Computed values

Calculations on monoclinic SrFeCu9P4 [C2/m] with PBE yield a volume of 14.0 A^3/atom.
With LDA, we obtain for orthorhombic BAl2N3 [Immm] a volume of 7.2 A^3/atom.
Calculations on a 2D form of ordered In0.5Ga0.5S0.5Se0.5 (uniaxial strain of -1% parallel to the shortest primitive vector) with PBEsol+D3(BJ) (remark: doubtful) yield an ionization energy of 5.61 eV.
Calculations on monoclinic YSc4In2N7 [Cm] (uniaxial strain ∥ [010]: +2.4%) with PBEsol yield a hole eff. mass (directional harmonic avg.) of 0.453 m0, an E(ε) − E(0) of 6.738 meV atom⁻¹ and a stress along the uniaxial loading direction (positive for tension) of 7.469 GPa.